We ran r2SCAN+SOC on the (100) surface of Pd2CuIn (space group I4/mmm) (8.1 Å film) and found that its γ_surf is 1.44 J/m2.
When MgInSiN3 (space group Cc) is calculated with PET-MAD-S 1.6 (machine-learned potential), the B0 is 160 GPa.